| formula | space group | method | result | lab value |
|---|---|---|---|---|
| Ca2OSe | #129 | r2SCAN shifted to the HSE06 gap | real part of the refractive index at 589 nm with the electric field perpendicular to c 2.20; nc(589 nm) 2.13 | - |
| Cu5V2O10 | P21/c | r2SCAN+U | energy above hull (E_hull) 9 meV atom⁻¹; density 4.88 g/cc | density = 5 g/cm³ (stoiberite, synthetic, specific gravity) |
| TlV2Cl8 | #12 | r2SCAN+U+rVV10 | average QTAIM atomic volume of Tl 31.3 Å3; average QTAIM atomic volume of V 10.2 Å3; average QTAIM atomic volume of Cl 32.6 Å3 | - |
| SrCuSb2 | #129 | r2SCAN+rVV10 | wavelength of the reflectance dip 480 nm; reflectivity at the dip wavelength 19 % | - |
| TiMoB4 | #71 | r2SCAN | real dielectric function ε1(633 nm) -15; imaginary permittivity ε″ at 633 nm 21 | - |
| La3Co2Ge4 | #12 | r2SCAN | average QTAIM atomic volume of La 22.7 Å3; average QTAIM atomic volume of Co 15.3 Å3; average QTAIM atomic volume of Ge 23.8 Å3 | - |
| C5H11Cl3GaN | #2 | r2SCAN+rVV10 | C44 2.9 GPa; C55 7.7 GPa; C66 4.1 GPa; C14 -0.3 GPa; C15 0.2 GPa; C16 -0.8 GPa | - |
| ZrTi2Sn | #63 | r2SCAN | electronic density of states at the Fermi level N(EF) 0.52 per eV per atom | - |